DFT results

HgPbSSe (space group P2/m) by PET-OMAD-S (machine-learned potential) -> bulk elastic modulus 60 GPa